{"formula": "AlB2-type NbB2", "sg": "P6/mmm", "case": "no spin", "xc": "DFT-r2SCAN", "density [g/cm³]": 6.87, "cohesive energy [eV/atom]": 7.03, "states at Fermi level [per eV per atom]": 0.33, "experimental value": "NbB2 (hexagonal, P6/mmm): density = 6.97 g/cm³, cohesive energy = 7.05 eV per atom (atomization energy from thermochemical data at 298 K)"}
{"formula": "scandium(III) fluoride", "sg": "#227", "case": "spin-restricted", "xc": "DFT-r2SCAN", "density [g/cm³]": 2.10, "cohesive energy [eV/atom]": 5.90, "experimental value": "ScF3 (Pm-3m): density = 2.53 g/cm³ (293 K), cohesive energy = 5.86 eV per atom (heats of formation)"}
{"formula": "Lu6O7S2", "sg": "#164", "xc": "DFT-r2SCAN", "density [g/cm³]": 9.42, "energy above competing phases [meV/atom]": 34, "cohesive energy [eV/atom]": 7.01}
{"formula": "RhNiLi2O4", "sg": "#10", "xc": "DFT-r2SCAN", "density [g/cm³]": 5.57, "energy above competing phases [meV/atom]": -11, "cohesive energy [eV/atom]": 4.58, "states at Fermi level [per eV per atom]": 0.26}
{"formula": "Ni2B6O11", "sg": "C2", "xc": "r2SCAN+U", "density [g/cm³]": 3.94, "energy above competing phases [meV/atom]": 32}
{"formula": "IrNbSi", "sg": "#216", "xc": "r2SCAN+rVV10", "density [g/cm³]": 10.09, "energy above competing phases [meV/atom]": 122, "cohesive energy [eV/atom]": 7.21}
{"formula": "AgNaTe", "sg": "#187", "xc": "DFT-r2SCAN", "density [g/cm³]": 5.05, "energy above competing phases [meV/atom]": 84, "cohesive energy [eV/atom]": 2.65}
{"formula": "Bi2Mn2Ba2O", "sg": "#194", "xc": "DFT-r2SCAN", "density [g/cm³]": 6.71, "energy above competing phases [meV/atom]": -49, "cohesive energy [eV/atom]": 3.82}
{"formula": "Tc2W2Pb3O13", "sg": "#8", "xc": "r2SCAN+U", "density [g/cm³]": 8.09}
{"formula": "CuYSe2", "sg": "#14", "xc": "r2SCAN+D4", "density [g/cm³]": 6.17, "energy above competing phases [meV/atom]": 6, "experimental value": "CuYSe2 (trigonal, P-3): density = 5.57 g/cm³ (X-ray)"}
{"formula": "ZnGd2Sb4", "sg": "#115", "xc": "DFT-r2SCAN", "density [g/cm³]": 7.70, "energy above competing phases [meV/atom]": 28, "cohesive energy [eV/atom]": 3.60, "states at Fermi level [per eV per atom]": 0.31}
{"formula": "V2CaO4", "sg": "#14", "xc": "r2SCAN+U", "density [g/cm³]": 4.61, "energy above competing phases [meV/atom]": -73}